crystal & space group & case & method & remark & result \\
\hline
rhombohedral ordered GaTe$_{0.5}$S$_{0.5}$ & R-3m, rhombohedral & - & LDA & - & volume 21 Å³/atom \\
monoclinic Ga$_2$Al$_2$SiO$_8$ & C2/m, monoclinic & - & SevenNet-0 (machine-learned potential) & without LO-TO splitting & top optical phonon 837 cm-1 \\
beta-Hg$_3$K$_2$Ge$_2$S$_8$ & - & +3.38% shear deformation between [001] and [010] & PBE & - & mean distance to the nearest neighbour 2.412 Å; shortest distance from Ge to its first shell of neighbours 2.187 Å; longest distance from Ge to its first shell of neighbours 2.285 Å \\
Mg2Zn3O5 & I-4m2 & -1.5% uniaxial strain along [001] & PBEsol & - & energy relative to the unstrained cell 0.455 meV/atom; uniaxial stress, positive in tension -0.743 GPa \\
Zr2Fe2AsI & R3m & at 5 GPa & PBE & - & lattice constant a 4.175 Å; lattice constant c 20.60 Å; density 7.946 g/cm³; mean distance to the nearest neighbour 2.506 Å; shortest distance from I to its first shell of neighbours 2.568 Å; longest distance from I to its first shell of neighbours 2.587 Å \\
Pb3HfTi2O9 & Cm & - & r²SCAN & - & hole mass (harmonic mean over directions) 0.577 m_e; shear modulus (Hill average) 43.82 GPa; Young's modulus (Hill average) 114.5 GPa; Poisson's ratio (Hill average) 0.306; longitudinal speed of sound in a polycrystal 4.252 km/s \\
C15 Co$_2$Hf & - & FM state & PBE & doubtful & net moment 0.4 μB/atom \\
monoclinic PdTiZr$_2$Si$_4$ & Pm, monoclinic & - & PET-MAD-S 1.6 (machine-learned potential) & - & lowest optical phonon at the zone centre (negative if imaginary) 78.32 cm⁻¹ \\
wurtzite ZnO & P6$_3$mc, hexagonal & +1.6% uniaxial strain parallel to [1-100] & r²SCAN+D3(BJ)-ATM & - & energy relative to the unstrained cell 1.108 meV/atom; uniaxial stress, positive in tension 1.920 GPa \\
trigonal Cd$_7$HgS$_6$Te$_2$ & P3m1, trigonal & biaxially strained by +2% in the (0001) plane, cell otherwise fixed & PBEsol & - & mean distance to the nearest neighbour 2.586 Å; shortest distance from Cd to its first shell of neighbours 2.532 Å; longest distance from Cd to its first shell of neighbours 2.854 Å \\
21R-SiC & - & +4.5% uniaxial strain parallel to [0001] & Tersoff (force field) & - & energy relative to the unstrained cell 33.19 meV/atom; uniaxial stress, positive in tension 22.74 GPa \\
WMo3Te8 & Pmm2 & - & rev-vdW-DF2 & doubtful & hole mass (harmonic mean over directions) 1.522 m_e \\
rhombohedral TaLi$_2$SbO$_6$ & R-3, rhombohedral & - & PBE & - & mean electron mass 0.63 m_e \\
cubic Ga$_4$CdMgO$_8$ & F-43m, cubic & - & HSE06@PBE & - & calculated band gap 3.9 eV \\
orthorhombic AlInAsP & Pmn2$_1$, orthorhombic & using the InGaAsP cell parameters & PBEsol & - & shear modulus (Hill average) 35.71 GPa; Young's modulus (Hill average) 91.69 GPa \\
cubic NiY$_4$Mg & F-43m, cubic & - & PBE & - & volume 27 Å³/atom \\